First-principles data

* ordered In0.25Ga0.5Al0.25Sb (Amm2, #38): r2SCAN (remark: doubtful) mean electron effective mass 0.04 electron masses
* Ag1 Al1 S4 Zn2 (I-42m, #121): WC mean electron effective mass 0.18 electron masses
* Ag1 Na1 S4 Sn1 Zn1 (I-4, #82): mBEEF mean electron effective mass 0.26 electron masses
* Ba1 I3 K1 (Cmcm, #63): LDA mean electron effective mass 0.74 electron masses
* RbLiCl2 (P4/nmm): PBEsol+D3(BJ) mean electron effective mass 0.41 electron masses
* Ag2 Cl3 Cs1 (Immm, #71): GAM mean electron effective mass 0.39 electron masses
* ordered Hg0.5Zn0.5S (Pmn21, #31): r2SCAN mean electron effective mass 0.11 electron masses
* Ca1 H1 P1 Zn1 (R-3m, #166): PBEsol mean electron effective mass 0.42 electron masses
* GaClBrI (P21/m): rVV10 mean electron effective mass 0.45 electron masses
* Cl4 Cs1 Tl1 Zn1 (I4mm, #107): r2SCAN+SOC mean electron effective mass 0.82 electron masses
* Cs2 F6 Fr1 I3 (C2/m, #12): PBEsol mean electron effective mass 0.90 electron masses
* KSbTe2 (R-3m): r2SCAN mean electron effective mass 0.16 electron masses
* SnSiS4 (I-4): TASK mean electron effective mass 1.24 electron masses
* Bi2 O1 Se2 (C2/m, #12): rVV10 mean electron effective mass 0.19 electron masses
* KSrP (F-43m): PBEsol mean electron effective mass 0.23 electron masses
* ordered CuScS1.5Te0.5 (C2, #5): HISS mean electron effective mass 0.45 electron masses